{"formula": "monolayer WS2", "case": "one impact of a neutral 15 eV Ar atom, 0° incidence (along the surface normal), flight line 0.49 Å from S at the top and 1.42 Å from W 1.6 Å beneath the top, slab temperature 0 K, depth = distance below the highest host atom, negative if above", "xc": "r2SCAN molecular dynamics", "remark": "one trajectory, not a mean", "projectile depth at 69 fs [angstrom]": -1.48, "projectile depth at 83.9 fs [angstrom]": -2.08, "projectile depth at 96.5 fs [angstrom]": -2.68, "projectile depth at 108.7 fs [angstrom]": -3.28, "projectile depth at 120.9 fs [angstrom]": -3.88}
{"formula": "Cl-covered Si0.5Ge0.5(100)(2×1) (two Cl per dimer, one on each atom)", "case": "one impact of a neutral 50 eV Ar atom, impact at θ_i = 75°, aimed 1.85 Å off Cl lying 1.9 Å above the top and 1.08 Å off Cl lying 2.0 Å above the top, slab held at 0 K, depths counted downward from the highest host atom, negative above it", "xc": "r2SCAN molecular dynamics", "remark": "one trajectory, not a mean", "projectile depth at 180.9 fs [angstrom]": -5.74}
{"formula": "clean Mo(110) surface", "case": "one impact of a neutral 50 eV Ar atom, perpendicular incidence, nominal impact point 0.1 Å from the midpoint of the top layer's widest interatomic gap, incidence axis 1.56 and 1.72 Å from Mo atoms in that layer, T_s = 0 K, depth zero at the host's topmost atom and increasing into the bulk", "xc": "r2SCAN molecular dynamics", "remark": "one trajectory, not a mean", "projectile depth at 0.8 fs [angstrom]": -3.92, "projectile depth at 5 fs [angstrom]": -3.27, "projectile depth at 9.2 fs [angstrom]": -2.62, "projectile depth at 13.4 fs [angstrom]": -1.97, "projectile depth at 17.7 fs [angstrom]": -1.32, "projectile depth at 22.4 fs [angstrom]": -0.68}
{"formula": "bare Si(100)-p(2×2) surface with asymmetric dimers", "case": "one impact of a neutral 25 eV Ar atom, incident 75° off normal, on a line 1.56 Å from Si at the top and 1.55 Å from Si 0.7 Å below the top, slab at 0 K, depth measured down from the highest host atom, negative above it", "xc": "r2SCAN molecular dynamics", "remark": "one trajectory, not a mean", "projectile depth at 1.2 fs [angstrom]": -3.05, "projectile depth at 7.1 fs [angstrom]": -2.89, "projectile depth at 13 fs [angstrom]": -2.72, "projectile depth at 18.9 fs [angstrom]": -2.55, "projectile depth at 24.8 fs [angstrom]": -2.38, "projectile depth at 30.7 fs [angstrom]": -2.22}
{"formula": "α-cristobalite SiO2(101) with 2.4 OSiMe3 and 2.4 OH per nm²", "case": "one impact of a neutral 25 eV Ar atom, incident along the normal, on a line that passes 1.79 Å from H 0.4 Å above the top and 1.19 Å from H 0.1 Å below the top, slab at 0 K, depths below the host's highest atom, negative above it", "xc": "r2SCAN molecular dynamics", "remark": "one trajectory, not a mean", "projectile depth at 1.2 fs [angstrom]": -3.04, "projectile depth at 7.1 fs [angstrom]": -2.39, "projectile depth at 13 fs [angstrom]": -1.74, "projectile depth at 19 fs [angstrom]": -1.11, "projectile depth at 25.1 fs [angstrom]": -0.47, "projectile depth at 31.5 fs [angstrom]": 0.16}
{"formula": "Cl-covered GaN(0001), θ = 0.75 per top Ga atom", "case": "one impact of a neutral 25 eV Ar atom, incident normally, aim point 0.1 Å from the uppermost atom, Cl, path passing Cl 2.1 Å above the top at 0.13 Å and Ga at the top at 0.40 Å, slab at 0 K, depth is distance below the host's highest atom, negative above it", "xc": "r2SCAN molecular dynamics", "remark": "one trajectory, not a mean", "projectile depth at 60.6 fs [angstrom]": -3.81, "projectile depth at 79.4 fs [angstrom]": -4.35, "projectile depth at 98.4 fs [angstrom]": -4.90, "projectile depth at 118 fs [angstrom]": -5.47}
{"formula": "monolayer of MoS2", "case": "one impact of a neutral 25 eV Cl atom, incident along the normal, on a line that passes 1.44 Å from S at the top and 1.89 Å from S at the top, slab at 0 K, depths below the host's highest atom, negative above it", "xc": "r2SCAN molecular dynamics", "remark": "one trajectory, not a mean", "projectile depth at 29.9 fs [angstrom]": -0.29, "projectile depth at 39.3 fs [angstrom]": 0.29, "projectile depth at 182.4 fs [angstrom]": 0.59, "projectile depth at 322 fs [angstrom]": -1.24, "projectile depth at 489.9 fs [angstrom]": -3.05, "projectile depth at 700.2 fs [angstrom]": -1.59}
{"formula": "clean W(100) surface", "case": "one impact of a neutral 25 eV He atom, normal incidence, impact line 1.21 Å from one top W atom and 1.58 Å from another top W atom, slab at 0 K, at peak force on the projectile", "xc": "r2SCAN molecular dynamics", "remark": "the slab is thin for this impact; one trajectory, not a mean", "projectile position along the inward surface normal, with the highest host atom as zero [angstrom]": 7.34}
{"formula": "NH2- and NH-containing a-Si3N4 in a rearranged atomic configuration", "case": "one impact of a neutral 50 eV Ar atom, incident along the surface normal, on a trajectory passing 1.32 Å from the N atom 3.1 Å below the top and 1.86 Å from the N atom 2.8 Å below the top, substrate at 0 K, at the moment of maximum force on the projectile", "xc": "r2SCAN molecular dynamics", "remark": "the slab is thin for this impact; one trajectory, not a mean; a learned potential made the glass", "projectile position along the inward surface normal, with the highest host atom as zero [angstrom]": 2.64}
{"formula": "Ge(100)-2×1 fully covered by Cl-Ge-Ge-Cl dimers", "case": "one impact of a neutral 25 eV Ar atom, perpendicular incidence, path 0.71 Å from one Ge lying 2.6 Å below the top and 1.29 Å from a second Ge lying 4.0 Å below the top, slab temperature 0 K, depths referenced to the highest host atom, positive downward", "xc": "r2SCAN molecular dynamics", "remark": "one trajectory, not a mean", "projectile depth at 37.6 fs [angstrom]": -0.96, "projectile depth at 43.7 fs [angstrom]": -0.32, "projectile depth at 61.6 fs [angstrom]": 1.13, "projectile depth at 120.4 fs [angstrom]": -0.55, "projectile depth at 174.4 fs [angstrom]": -2.60, "projectile depth at 228.4 fs [angstrom]": -4.69}
{"formula": "fluorinated monoclinic HfO2(-111) with 18.3 F per nm², after 4.6 exchanges per nm² of O for 2 F", "case": "one impact of a neutral 25 eV Ar atom, normal incidence, aimed 0.1 Å from the highest Hf atom, on a line passing 1.35 Å from F 1.2 Å above the top and 1.67 Å from F 1.0 Å above the top, slab at 0 K, depth measured below the host's highest atom, negative above it", "xc": "r2SCAN molecular dynamics", "remark": "one trajectory, not a mean", "projectile depth at 1.2 fs [angstrom]": -4.41, "projectile depth at 7.1 fs [angstrom]": -3.76, "projectile depth at 13 fs [angstrom]": -3.12, "projectile depth at 19 fs [angstrom]": -2.49, "projectile depth at 26.8 fs [angstrom]": -1.82, "projectile depth at 31.4 fs [angstrom]": -1.62}